Simulation summary

PBEsol+U+V gives NdCrO3 [Pnma] (element: Cr) an average Hubbard interaction ⟨U⟩ by the linear-response (LR) method of 6.45 eV, a mean linear-response V (metal–ligand) of 0.92 eV and a d-orbital contribution to the valence band maximum from PBEsol+U+V of 17 %. PBEsol+U+V predicts that KV₃O₇ [C2/m] (element: V) has an average Hubbard interaction ⟨U⟩ by the linear-response (LR) method of 6.46 eV, a mean linear-response V (metal–ligand) of 1.20 eV and a d-orbital contribution to the valence band maximum from PBEsol+U+V of 42 %. PBEsol+U+V predicts that Dy2MnSbO7 [Imma] (element: Mn) has an average Hubbard interaction ⟨U⟩ by the linear-response (LR) method of 7.34 eV, a mean linear-response V (metal–ligand) of 1.06 eV and a d-orbital contribution to the valence band maximum from PBEsol+U+V of 19 %. PBEsol+U+V predicts that Sr₄Ca₃Co₄Sn(PO₄)₈ [P1] (element: Co) has an average Hubbard interaction ⟨U⟩ by the linear-response (LR) method of 7.65 eV, a mean linear-response V (metal–ligand) of 0.95 eV and a d-orbital contribution to the valence band maximum from PBEsol+U+V of 1 %.